We ran transition-state theory with Eckart tunneling on PW6B95-D3(BJ)//ωB97X-D3(BJ) on the gas-phase insertion WH2Cp2 + SiHCl → WH(SiH2Cl)Cp2 (remark: the same calculation in ωB97M-V missed its lab check on rates; overstated, as the saddle lies below the reactants; may be far slower at low pressure) and found that its log10 of the rate constant in cm³ molecule⁻¹ s⁻¹ (100 °C, high-pressure limit) is -9.7, its log10 of the rate constant in cm³ molecule⁻¹ s⁻¹ (200 °C, high-pressure limit) is -10.4, its log10 of the rate constant in cm³ molecule⁻¹ s⁻¹ (300 °C, high-pressure limit) is -11.0 and its log10 of the rate constant in cm³ molecule⁻¹ s⁻¹ (400 °C, high-pressure limit) is -11.5. We ran harmonic transition-state theory on optB88-vdW//rev-vdW-DF2 on the reaction Al(CH3CH(CH2)CH3)2(iPr-amd)* → Al(CH3CH(CH2)CH3)2* + iPr-amd* on Al-terminated Ni2Al3(10-11) (iPr-amd: N,N'-diisopropylacetamidinate) (remark: the same calculation in rev-vdW-DF2 missed its lab check on barriers; the barrier may be far too high, as the path may not begin at the reactant's lowest pose) and found that its log10 of the forward rate constant in s⁻¹ (200 °C) is 6.4, its log10 of the forward rate constant in s⁻¹ (300 °C) is 7.8, its log10 of the forward rate constant in s⁻¹ (400 °C) is 8.7, its log10 of the backward rate constant in s⁻¹ (300 °C, per site at unit coverages) is -0.1 and its log10 of the reaction probability per collision from the gas (300 °C) is 0.0. When an isolated Bi adatom on Re(0001) is calculated with transition-state theory on RPBE with r2SCAN+rVV10's prefactor (remark: the same calculation in r2SCAN+rVV10 missed its lab check on barriers; only a scale, as the barrier is under 3 kT), the rate per path of hopping in the easiest direction (250 °C) is 9.3e+10 s⁻¹ and the rate per path of hopping in the easiest direction (400 °C) is 1.6e+11 s⁻¹. When DMAS adsorption on bare GaP(110) (coverage 0.80 per nm², intact) is calculated with r2SCAN+rVV10 (remark: this method missed its lab check), the adsorption energy (negative if bound) is -1.02 eV. When F⁻ attack on a SiF₃-OSiH₃ cluster representing SiO₂ with Si–O bond rupture in aqueous medium (3 further explicit waters, etchant at 1 mol/L, associative path) is calculated with r2SCAN-D4/SMD//B3LYP-D4 (remark: this method missed its lab check; the change with temperature is unreliable), the log10 of the Eyring rate per bond in s⁻¹ (80 °C, 1 mol/L of etchant) is 7.8. When the SiH₂Cl₂* → SiHCl₂* + H* step on a CoSi(100) slab with Co/Si termination and 2.6 acac per nm² already adsorbed (1.56 nm² cell, acac: acetylacetonate) is calculated with harmonic transition-state theory on optB88-vdW//rev-vdW-DF2 (remark: the same calculation in rev-vdW-DF2 missed its lab check on clean surfaces' barriers; any barrier to entering the layer is left out), the log10 of the reaction probability per collision from the gas (300 °C, if the layer doesn't block it) is -1.8. We ran PBEsol (partly with r2SCAN force constants) + T-matrix on a substitutional Mn impurity at the Al site in 2H-aluminum nitride (charge +2, 2 unpaired electrons) (remark: not checked against measurements; the defect's scattering is probably a little low; a charged defect's resonance can depend on the cell's size; leaves out scattering by the defect's spin or reorientation) and found that its lowest resonant phonon-scattering frequency (sharp or broad, from the scattering phase shifts) is 6.2 THz. When a C atom (in CO; bonded to O, and to 4 Ta of the surface) of reacted W(CO)6 (split into C5O5W (on Ta) and CO (on Ta)) on bare Ta(110) (coverage 0.81 per nm²) is calculated with r2SCAN+rVV10 (remark: other products may be lower), the bond length C-O is 1.35 Å, the shortest bond length C-Ta (to the surface) is 2.02 Å, the longest bond length C-Ta (to the surface) is 2.49 Å and the height above the adsorbate-free surface's top heavy atom is 1.1 Å. When the gas-phase Rh(hfac)(CO)₂ + CH₃CH₂I oxidative addition yielding Rh(C₂H₅)(hfac)I(CO)₂ (hfac: hexafluoroacetylacetonate) is calculated with transition-state theory with Eckart tunneling on PW6B95-D3(BJ)//ωB97X-D3(BJ) (remark: the same calculation in ωB97M-V missed its lab check on rates; may be far slower at low pressure; backside and radical paths weren't searched), the log10 of the rate constant in cm³ molecule⁻¹ s⁻¹ (100 °C, high-pressure limit) is -33.2, the log10 of the rate constant in cm³ molecule⁻¹ s⁻¹ (200 °C, high-pressure limit) is -29.4, the log10 of the rate constant in cm³ molecule⁻¹ s⁻¹ (300 °C, high-pressure limit) is -26.9 and the log10 of the rate constant in cm³ molecule⁻¹ s⁻¹ (400 °C, high-pressure limit) is -25.1. We ran HSE06-D3(BJ)//r2SCAN+rVV10 on the reaction O-SiHCl2* + OH → O-SiCl2* + H2O (hydrogen abstraction by a radical; following O-H* + SiHCl3 → O-SiHCl2* + HCl; the grafted Si is bonded to one O of the surface) on (101)-oriented alpha-cristobalite SiO₂ with a silanol number of 4.9 OH/nm2 (all single silanols) (1.63 nm² cell) (remark: the saddle covers only a later part of the step) and found that its computed gap of the thin slab with its surface states (at the transition state) is 2.91 eV. When CH3CH2CH2C adsorbed on Rh(100) is calculated with r2SCAN+rVV10//rev-vdW-DF2 (remark: the same calculation in rev-vdW-DF2 missed its lab check), the formation energy (against CH4(g) and H2(g)) is 1.97 eV. When a surface Zn atom (bonded to 4 O, and to N of the adsorbate; 1.1 Å below the adsorbate-free surface's top heavy atom) beside the adsorbed product of the step O-H* + Sn(iPr)(NMe2)3 → O-Sn(iPr)(NMe2)2* + HNMe2 on hydroxylated (0001) surface of wurtzite ZnO with 5.6 bridging OH groups per nm² (coverage 0.92 per nm²) is calculated with r2SCAN ΔSCF on r2SCAN+rVV10 geometries (remark: its lab check passed, but had no case like this; the slab has an unscreened polarization field; the slab's own field lowers the top's lines by roughly 0.2 eV against the substrate's; the product may have lower forms), the core-level Zn 2p3/2 binding-energy shift (relative to the substrate's own line) is -0.09 eV and the initial-state part of the Zn 2p3/2 shift (relative to the substrate's own line) is -0.17 eV. When a substitutional C impurity at the Si site paired with a substitutional Ti impurity at the Si site in β-silicon nitride (P6₃/m) (net spin 1 μB at charge -1 and 0 μB at charge -2, in a metastable form at charge -1) is calculated with HISS (remark: the spin is unsure), the mass-weighted displacement ΔQ between the charge states (-1/-2) is 4.50 amu^½ Å and the largest displacement of an atom between the charge states (-1/-2) is 0.85 Å. When gaseous LuCl3 (name: lutetium trichloride) is calculated with binary-encounter-Bethe (BEB) theory on G0W0 levels//ωB97X-D3(BJ) (remark: not checked against measurements), the total electron-impact ionization cross section at 100 eV is 13.7 Å², the total electron-impact ionization cross section at 200 eV is 11.0 Å², the total electron-impact ionization cross section at 500 eV is 6.83 Å² and the total electron-impact ionization cross section at 1000 eV is 4.38 Å². When interstitial H near the SiO₂/GaN(11̄00) interface (3.3 Å into the amorphous SiO2 from interface 1, bonded to 1 O at charge +1, bonded to 1 Si at charge -1) is calculated with HSE06 hybrid DFT (remark: one site in one model; one charge is only metastable; its depth differs with its charge; this method missed its lab check; includes rebonding), the mass-weighted displacement ΔQ between the charge states (+1/0) is 5.8 amu^½ Å. We ran r2SCAN meta-GGA on BN in the cubic F-43m structure with 6.25% of the N atoms replaced by Ge (5.3×10²¹ cm⁻³) (periodic array of neutral dopants, at the undoped r2SCAN lattice, site symmetry -43m, no spin-orbit coupling) (remark: not checked against measurements; another form is close in energy, and other methods may prefer it; its carriers are neither clearly free nor bound; the valence band edge is ill-defined) and found that its computed mean energy of the minority-spin Ge p level in the gap (above the valence band edge) is 1.85 eV, its computed bottom of the minority-spin Ge p level in the gap (above the valence band edge) is 1.46 eV, its computed top of the minority-spin Ge p level in the gap (above the valence band edge) is 2.33 eV, its filling of the minority-spin Ge p level in the gap is 70 % and its share on Ge of the minority-spin Ge p level in the gap is 35 %.